r²SCAN+rVV10 with HSE06 band edges run on orthorhombic molybdic oxide, point defect B(Mo) (remark: the host's gap is unsure; the carriers probably lie mostly on the host's atoms) finished: (1−/3−) CTL above the VBM = 2.55 eV, (1−/3−) CTL below the CBM = 0.70 eV
r2SCAN run on one additional Ni atom in an H-free amorphous SiOC network with 9% C, cell average, taking the minimum-energy configuration from each cell (remark: not checked against measurements; the glass is a bond-switching model) finished: (2+/1+) CTL above the VBM = 1.00 eV, (1+/0) CTL above the VBM = 2.31 eV, acceptor ionization energy (0/1−) = 3.61 eV
DD-r²SCAN run on c-indium sesquioxide, point defect F(i), spin magnetic moments of 1 and 0 μB in charge states 0 and -1, respectively finished: acceptor ionization energy (0/1−) = 1.55 eV, (0/1−) CTL below the CBM = 1.97 eV
HISS run on β-trisilicon tetranitride, C(Si)-Ti(Si), total spin moment of 1 μB in the +1 charge state and 0 μB in the 0 charge state, with a metastable structure in the +1 charge state (remark: this method missed its lab check) finished: (1+/0) CTL above the VBM = 0.50 eV, donor ionization energy (1+/0) = 6.13 eV
DD-r²SCAN run on zircon-type hafnium orthosilicate, Si(Hf)-Vac(O), lowest-energy configuration for each charge state (remark: its two charges lie on unlike sites or axes; not checked against measurements) finished: (2+/0) CTL above the VBM = 4.54 eV, rate of change with pressure of E_T − E_V for the (+2/0) level = 6 meV/GPa, d(E_C − E_T)/dp, +2/0 level = 18 meV/GPa
HSE06 run on W_Se in free-standing monolayer 2H-MoSe2 (remark: such values missed their lab check) finished: acceptor ionization energy (0/1−) = 1.45 eV, (0/1−) CTL below the CBM = 0.53 eV, ε(0/-1) − E_vac = -4.28 eV
r2SCAN run on monoclinic gallia, S(O)-Vac(O), first O site 3-coordinate by Ga, mean 1.91 Å, second O site 3-coordinate by Ga, mean 1.91 Å, spin-only moments 1 μB (charge +1) and 0 μB (charge 0), charge 0 in a higher-lying local minimum (remark: one charge is never the lowest (negative U); this method missed its lab check) finished: (1+/0) CTL above the VBM = 2.09 eV, donor ionization energy (1+/0) = 0.93 eV
HISS run on indium(III) phosphide, point defect Na(In), spin magnetic moments of 0 and 1 μB in charge states 0 and -1, respectively (remark: the spin is unsure; this method missed its lab check) finished: acceptor ionization energy (0/1−) = 0.31 eV, (0/1−) CTL below the CBM = 1.41 eV
HISS run on monoclinic HfO2 (P21/c), vacancy of Hf next to a vacancy of O, on the O site with 3 Hf neighbours at a mean 2.08 Å, net spin 0 μB at charge -2 and 1 μB at charge -3, in a metastable form at charge -3 (remark: this method missed its lab check) finished: (2−/3−) CTL above the VBM = 5.91 eV, (2−/3−) CTL below the CBM = 0.67 eV
G₀W₀@r²SCAN + r²SCAN relaxation energies run on silicon carbodiimide nitride (Aea2), point defect Ti(C) (remark: less sure for a partly filled d or f shell; a charge may not be stable; an unsure finite-size correction; the carriers may be the host's own; the host's gap may be too narrow; not converged with the cell's size; not checked against measurements) finished: (3−/4−) CTL above the VBM = 6.16 eV
DD-RSH-CAM run on sphalerite (zinc(II) sulfide), point defect Nb(Zn) (remark: less sure for a partly filled d or f shell) finished: (3+/2+) CTL above the VBM = 0.50 eV, (3+/2+) CTL below the CBM = 3.59 eV, (2+/1+) CTL above the VBM = 1.04 eV, (2+/1+) CTL below the CBM = 3.05 eV, (1+/0) CTL above the VBM = 3.14 eV, donor ionization energy (1+/0) = 0.95 eV
HSE06 run on zinc-blende GaAs (F-43m), Mg on Ga's site next to O on As's site, in its lowest form at each charge finished: (1−/2−) CTL above the VBM = 1.25 eV, rate of change with pressure of E_T − E_V for the (-1/-2) level = -9 meV/GPa, d(E_C − E_T)/dp, -1/-2 level = 127 meV/GPa
G₀W₀@r²SCAN + r²SCAN+rVV10 relaxation energies run on orthorhombic Sb2Se3 (Pnma), C on Se's site, on the 4c site with 3 Sb neighbours at a mean 2.87 Å (remark: not converged with the cell's size; not checked against measurements) finished: (4+/2+) CTL above the VBM = 0.39 eV
DD-PBE0 on r²SCAN geometries run on Co interstitial defect in hydrogenated amorphous silicon nitride with excess Si (SiN:H, 13 at.% H), cell average, taking the minimum-energy configuration from each cell (remark: not checked against measurements; the glass is a bond-switching model; this method may prefer other sites; charge or spin leaves the guest in some cells) finished: (2+/1+) CTL above the VBM = 0.48 eV
HSE06 run on diamond cubic Si (Fd-3m), Ga on Si's site next to Sn on Si's site, net spin 0 μB at charge +1 and 1 μB at charge 0 (remark: one charge would lose its carrier to a band) finished: (1+/0) CTL above the VBM = -0.11 eV, donor ionization energy (1+/0) = 1.24 eV
r2SCAN run on magnesia, B(Mg)-Na(Mg), lowest-energy configuration for each charge state (remark: one charge would lose its carrier to a band; not checked against measurements) finished: (1+/0) CTL above the VBM = -0.29 eV, rate of change with pressure of E_T − E_V for the (+1/0) level = -12 meV/GPa, d(E_C − E_T)/dp, +1/0 level = 73 meV/GPa
G₀W₀@r²SCAN + r²SCAN relaxation energies run on ScAl7N8 (Cm), Bi on Sc's site, an ordered alloy (remark: spin-orbit coupling matters here, and is left out; the host's gap may be too narrow; not converged with the cell's size; not checked against measurements) finished: (2+/1+) CTL above the VBM = 2.40 eV, (1+/0) CTL above the VBM = 3.04 eV, acceptor ionization energy (0/1−) = 5.22 eV
r²SCAN+rVV10 with HSE06 band edges run on rhombohedral bismuth triselenide, point defect F(i) (remark: a lower state may be missing; spin-orbit coupling matters here, and is left out; this method missed its lab check) finished: (1+/1−) CTL above the VBM = 0.24 eV, (1+/1−) CTL below the CBM = 0.57 eV
dielectric-dependent range-separated hybrid r²SCAN run on freestanding 1T-ZrSe2 monolayer with one N adatom (remark: the same atoms are lower as another defect; such values missed their lab check) finished: (1+/0) CTL above the VBM = 0.70 eV, donor ionization energy (1+/0) = 1.12 eV, ε(+1/0) − E_vac = -5.79 eV
DD-r²SCAN run on alpha-aluminium oxide (R-3c), point defect Be(Al), spin magnetic moments of 3 and 2 μB in charge states +2 and +1, respectively (remark: the spin is unsure) finished: (2+/1+) CTL above the VBM = 1.45 eV, (2+/1+) CTL below the CBM = 8.70 eV
DD-r²SCAN run on fluorite calcium difluoride, point defect Y(Ca), spin magnetic moments of 0 and 1 μB in charge states +1 and 0, respectively (remark: one charge is never the lowest (negative U)) finished: (1+/0) CTL above the VBM = 11.31 eV, donor ionization energy (1+/0) = 1.45 eV
HSE06 run on lead zirconate titanate 50/50 (R3m), point defect Au(Ti) (remark: spin-orbit coupling matters here, and is left out; less sure for a partly filled d or f shell; the host's gap is unsure) finished: (1+/1−) CTL above the VBM = 1.30 eV, (1+/1−) CTL below the CBM = 2.62 eV, (1−/3−) CTL above the VBM = 1.46 eV, (1−/3−) CTL below the CBM = 2.46 eV
DD-r²SCAN run on 4H-carborundum, Ga on the Si site adjacent to vanadium on the Si site, lowest-energy configuration for each charge state (remark: the pair may not be bound; not checked against measurements) finished: (1−/2−) CTL above the VBM = 2.69 eV, rate of change with pressure of E_T − E_V for the (-1/-2) level = 17 meV/GPa, d(E_C − E_T)/dp, -1/-2 level = -14 meV/GPa
HSE06 run on Se substituting for S beside an empty S site in the other S sublayer of an unsupported 2H-WS2 monolayer (remark: such values missed their lab check) finished: acceptor ionization energy (0/1−) = 2.01 eV, (0/1−) CTL below the CBM = 0.35 eV, ε(0/-1) − E_vac = -4.10 eV
HSE06 run on α-quartz silicon dioxide (P3_221), Al(Si)-Ge(Si), spin magnetic moments of 1 and 0 μB in charge states 0 and -1, respectively finished: acceptor ionization energy (0/1−) = 1.36 eV, (0/1−) CTL below the CBM = 6.46 eV
r2SCAN run on cubic yttrium(III) oxide (Ia-3), point defect Zn(Y), Y site with O coordination number 6 and average bond distance 2.28 Å, supercell moment 0 μB for charge -1, 1 μB for charge -2 (remark: it has rearranged away from the named sites; one charge is never the lowest (negative U); one charge would lose its carrier to a band; the host itself traps this carrier about as well; this method missed its lab check) finished: (1−/2−) CTL above the VBM = 4.80 eV, (1−/2−) CTL below the CBM = -0.13 eV
HSE06 run on cadmium(II) telluride, point defect As(Cd) (remark: spin-orbit coupling matters here, and is left out; a lower state may be missing) finished: (1+/0) CTL above the VBM = 1.25 eV, donor ionization energy (1+/0) = 0.32 eV
DD-r²SCAN run on tetragonal rutile stannic oxide, point defect S(O), spin magnetic moments of 1 and 0 μB in charge states +5 and +4, respectively (remark: one charge is never the lowest (negative U); the same atoms are lower as another defect; it has rearranged away from the named sites; an unsure charge correction) finished: (5+/4+) CTL above the VBM = 1.15 eV, (5+/4+) CTL below the CBM = 2.84 eV
DD-r²SCAN run on diamond-cubic Ge (Fd-3m), Si on Ge's site next to a vacancy of Ge, net spin 2 μB at charge -2 and 1 μB at charge -3 (remark: the spin is unsure; the pair isn't bound at some charges; depends on the cell's size) finished: (2−/3−) CTL above the VBM = 0.55 eV, (2−/3−) CTL below the CBM = 0.15 eV
HSE06 run on gallium(III) nitride, F(N)-Sc(Ga), spin magnetic moments of 1 and 0 μB in charge states +1 and 0, respectively (remark: one charge is never the lowest (negative U); it has rearranged away from the named sites) finished: (1+/0) CTL above the VBM = 2.43 eV, donor ionization energy (1+/0) = 0.78 eV
r2SCAN run on hafnium zirconate (Pc), W(Hf)-H(i), total spin moment of 1 μB in the +2 charge state and 2 μB in the +1 charge state, with a metastable structure in the +2 charge state (remark: the pair isn't bound at some charges; this method missed its lab check) finished: (2+/1+) CTL above the VBM = 2.40 eV, (2+/1+) CTL below the CBM = 2.07 eV
r2SCAN run on Ta atom dissolved interstitially in amorphous Si3N4, cell average, taking the minimum-energy configuration from each cell (remark: not checked against measurements; a learned potential made the glass; the guest binds to a flaw of the glass in some cells; inside a band) finished: (4+/3+) CTL above the VBM = -0.20 eV